First-principles data

According to LAK on r2SCAN geometries, a Zn atom (bonded to 4 O; 2.62 Å from the defect) at an O vacancy holding one H (charge +1; as H on metal; the missing O was bonded to 2 Ga and 1 Zn; nearest metals Ga at 1.8 Å, Ga at 1.9 Å, Zn at 2.6 Å, Zn at 3.0 Å and Zn at 3.2 Å) in low-density amorphous structure of InGaZnO4 at 5.24 grams per cubic centimetre (remark: such values missed their lab check; a learned potential made the glass) has a quadrupole coupling C_Q of ⁶⁷Zn of -38.0 MHz.
At the HSE06 on r2SCAN geometries level, a Zn atom (bonded to 4 O; 3.21 Å from the defect) at interstitial H (charge -1; as a hydroxyl; nearest metals Zn at 2.4 Å, Zn at 2.6 Å, In at 2.7 Å, In at 2.7 Å and Zn at 2.8 Å) in a-InGaZnO (In:Ga:Zn = 2:1:3) (remark: such values missed their lab check; a learned potential made the glass; it may ionize in a larger cell; metals trap two of the electrons, and in HSE06 such forms are almost never as stable as charge +1; includes a lasting rearrangement of the glass) shows a quadrupole coupling C_Q of ⁶⁷Zn of 6.5 MHz.
At the LAK on r2SCAN geometries level, a Zn atom (bonded to 4 O; 2.28 Å from the defect) at interstitial H (charge -1; as a hydroxyl; nearest metals Zn at 2.3 Å, Zn at 2.4 Å, Zn at 2.4 Å, Zn at 2.5 Å and In at 2.8 Å) in amorphous In-Zn oxide (In:Zn = 1:5) (remark: such values missed their lab check; a learned potential made the glass; it may ionize in a larger cell; metals trap two of the electrons, and in HSE06 such forms are almost never as stable as charge +1) shows a quadrupole coupling C_Q of ⁶⁷Zn of -8.0 MHz.
According to r²SCAN, a Zn atom (bonded to 4 O; to 5 O without the defect; 2.74 Å from the defect) at an O vacancy holding one H (charge -1; as H on metal; the missing O was bonded to 2 In, 1 Ga and 1 Zn; nearest metals In at 1.8 Å, In at 1.9 Å, In at 2.7 Å, In at 3.3 Å and Ga at 3.6 Å) in a-InGaZnO (In:Ga:Zn = 5:1:3) (remark: such values missed their lab check; a learned potential made the glass; it may ionize in a larger cell; metals trap two of the electrons, and in HSE06 such forms are almost never as stable as charge +1; the sign means little, as η is near 1) has a quadrupole coupling C_Q of ⁶⁷Zn of -20.0 MHz and a field-gradient asymmetry η of 0.90.
According to LAK on r2SCAN geometries, a Zn atom (bonded to 5 O; 3.81 Å from the defect) at an O vacancy holding one H (charge +1; as H on metal; the missing O was bonded to 3 In and 1 Zn; nearest metals Zn at 1.9 Å, In at 2.2 Å, In at 2.6 Å, In at 2.7 Å and Zn at 2.7 Å) in amorphous indium-zinc oxide (1:1 In:Zn) (remark: such values missed their lab check; a learned potential made the glass) has a quadrupole coupling C_Q of ⁶⁷Zn of 18.2 MHz.
At the LAK on r2SCAN geometries level, a Zn atom (bonded to 3 O; to 4 O without the defect; 2.63 Å from the defect) at an O vacancy (charge +2; the missing O was bonded to 4 Zn; nearest metals Zn at 2.4 Å, Zn at 2.5 Å, Zn at 2.6 Å, Zn at 2.6 Å and Zn at 3.3 Å) in amorphous indium-zinc oxide (1:3 In:Zn) (remark: such values missed their lab check; a learned potential made the glass; includes a lasting rearrangement of the glass) shows a quadrupole coupling C_Q of ⁶⁷Zn of 51.6 MHz.
According to LAK on r2SCAN geometries, a Zn atom (bonded to 4 O at 1.90 to 2.09 Å) in amorphous In-Ga-Zn oxide (In:Ga:Zn = 2:1:1) (defect-free, quenched sample 3) (remark: such values missed their lab check; a learned potential made the glass) has a quadrupole coupling C_Q of ⁶⁷Zn of 27.2 MHz.
At the r²SCAN level, a Zn atom (bonded to 4 O; 3.26 Å from the defect) at interstitial H (charge +1; as a hydroxyl; nearest metals Zn at 2.5 Å, Zn at 2.5 Å, Zn at 2.5 Å, Zn at 2.9 Å and Ga at 2.9 Å) in amorphous gallium-zinc oxide (1:2 Ga:Zn) (remark: such values missed their lab check; a learned potential made the glass) shows a quadrupole coupling C_Q of ⁶⁷Zn of -14.0 MHz and a field-gradient asymmetry η of 0.49.